With GW (G0W0 from r2SCAN), we obtain for Ge1 Hf2 O8 Sn1 [Cmmm, orthorhombic] a computed VBM–CBM gap of 3.95 eV.
Calculations on Al3 As5 Ga2 [I-4m2, tetragonal] with HSE06 yield a computed VBM–CBM gap of 2.04 eV.
Calculations on NiAs-type SnCu [P63/mmc, hexagonal] (+2.4% biaxial strain in the (10-10) plane) with HSE06 yield a computed VBM–CBM gap of 0.00 eV.
With B1WC, we obtain for Al2 As1 In3 Sb4 [R3m, rhombohedral] a computed VBM–CBM gap of 0.35 eV.
Calculations on KCd2InSe2S2 [Fmm2] with PBEsol yield a computed VBM–CBM gap of 0.98 eV.
With GW (G0W0 from HSE06), we obtain for 4H-SiC a computed VBM–CBM gap of 3.43 eV. Experiment gives it a band gap of 3.2 eV (4H, 298 K).
With HISS, we obtain for ZnPd5Al4 [P4/mmm] a computed VBM–CBM gap of 0.00 eV.
Calculations on Ba1 Cd1 O8 S2 [R-3, rhombohedral] (on the lattice of BaMgS2O8) with PBEsol yield a computed VBM–CBM gap of 4.81 eV.